DFT results

According to HSE06 on r²SCAN geometries, an O atom (bonded to 2 Ga and 2 Zn; 3.31 Å from the defect) at interstitial H (charge -1; as a hydroxyl; nearest metals Ga at 2.4 Å, Ga at 2.5 Å, Ga at 2.7 Å, In at 2.8 Å and Ga at 2.9 Å) in a-InGaZnO4 (remark: such values missed their lab check; a learned potential made the glass; it may ionize in a larger cell; metals trap two of the electrons, and in HSE06 such forms are almost never as stable as charge +1; the sign means little, as η is near 1) has a quadrupole coupling C_Q of ¹⁷O of -1.60 MHz.